With LDA against the same mixture, we obtain for half-Heusler ScPtSb (F-43m) (compare: mixture) an energy in LDA above the mixture of its competing phases of -234 meV per atom.
With LDA against the same mixture, we obtain for Y2Th5O13 (P1) (compare: mixture) an energy in LDA above the mixture of its competing phases of 67 meV per atom.
Calculations on MgBe4S5 (I-4, tetragonal) (compare: mixture) with LDA against the same mixture yield an energy in LDA above the mixture of its competing phases of 57 meV per atom.
Calculations on NaNi2GeO6 (C2/m, monoclinic) (compare: mixture) with LDA against the same mixture yield an energy in LDA above the mixture of its competing phases of 20 meV per atom.
Calculations on AcAuN (C2/m, monoclinic) (compare: mixture) with LDA against the same mixture yield an energy in LDA above the mixture of its competing phases of 122 meV per atom.
With LDA against the same mixture, we obtain for HfMoO4(TeO3) (P3m1) (compare: mixture) an energy in LDA above the mixture of its competing phases of 105 meV per atom.
Calculations on Rb3K5Be8O12 (Pm, monoclinic) (compare: mixture) with LDA against the same mixture yield an energy in LDA above the mixture of its competing phases of 14 meV per atom.
Calculations on pseudobrookite Fe2TiO5 (compare: mixture) with LDA against the same mixture yield an energy in LDA above the mixture of its competing phases of 144 meV per atom.
With LDA against the same mixture, we obtain for Bi3ThO4F5 (P2_1/m, monoclinic) (compare: mixture) an energy in LDA above the mixture of its competing phases of 32 meV per atom.
Calculations on Na3La3Mo20S46 (P1, triclinic) (compare: mixture) with LDA against the same mixture yield an energy in LDA above the mixture of its competing phases of 31 meV per atom.
With LDA against the same mixture, we obtain for Heusler ScPt2Al (compare: mixture) an energy in LDA above the mixture of its competing phases of 64 meV per atom.
With LDA against the same mixture, we obtain for NaBiGe2O6 (R3, rhombohedral) (compare: mixture) an energy in LDA above the mixture of its competing phases of 66 meV per atom.
Calculations on Lu7Cr5O18 (P2_1/c, monoclinic) (compare: mixture) with LDA against the same mixture yield an energy in LDA above the mixture of its competing phases of 41 meV per atom.
Calculations on RbMnFeS3 (C222_1, orthorhombic) (compare: mixture) with LDA against the same mixture yield an energy in LDA above the mixture of its competing phases of -124 meV per atom.
Calculations on Lu3Pt5Al6 (Immm, orthorhombic) (compare: mixture) with LDA against the same mixture yield an energy in LDA above the mixture of its competing phases of -9 meV per atom.
Calculations on BaAg2(CN)4 (I4/mmm, tetragonal) (compare: mixture) with LDA against the same mixture yield an energy in LDA above the mixture of its competing phases of 430 meV per atom.
Calculations on Ti2GaC MAX phase (compare: mixture) with LDA against the same mixture yield an energy in LDA above the mixture of its competing phases of -29 meV per atom.
Calculations on LiAl(CO3)2 (R-3, rhombohedral) (compare: mixture) with LDA against the same mixture yield an energy in LDA above the mixture of its competing phases of -115 meV per atom.
With LDA against the same mixture, we obtain for B2 ScCu (Pm-3m, cubic) (compare: mixture) an energy in LDA above the mixture of its competing phases of -29 meV per atom.
With LDA against the same mixture, we obtain for LiTi3O5 (Cm, monoclinic) (compare: mixture) an energy in LDA above the mixture of its competing phases of -9 meV per atom.
Calculations on Pr3MgBi5 (P63/mcm) (compare: mixture) with LDA against the same mixture yield an energy in LDA above the mixture of its competing phases of -2 meV per atom.
With LDA against the same mixture, we obtain for Mg3CdS4 (Pmn2_1, orthorhombic) (compare: mixture) an energy in LDA above the mixture of its competing phases of 59 meV per atom.
With LDA against the same mixture, we obtain for MgBe4TeSe4 (P2_1, monoclinic) (compare: mixture) an energy in LDA above the mixture of its competing phases of 44 meV per atom.
With LDA against the same mixture, we obtain for palmierite-type Ba3Nb2O8 (R-3m) (compare: mixture) an energy in LDA above the mixture of its competing phases of 74 meV per atom.